Computed values

rhombohedral Fe₂OsB₃ [R32] by r2SCAN → bulk modulus 321 GPa
AlGa4PAs4 [R3m] by PET-MAD-S 1.6 (machine-learned potential) → bulk modulus 67 GPa
TiNi6Si [P4/mmm] by r2SCAN → bulk modulus 226 GPa
Ta2Si [I4/mmm] by PET-OMat-S (machine-learned potential) → bulk modulus 191 GPa
cubic CaSiCl₆ [Fm-3m] by PET-MAD-S 1.6 (machine-learned potential) → bulk modulus 31 GPa
Mn2Ti2CSi2 [I4/mmm], on the lattice of Mn2Zr2CSi2 by PBEsol → bulk modulus 116 GPa
MoSn4 [I-42m] by PET-OMat-S (machine-learned potential) → bulk modulus 77 GPa
rhombohedral V₄WC₄P [R-3m] by PET-MAD-S 1.6 (machine-learned potential) → bulk modulus 255 GPa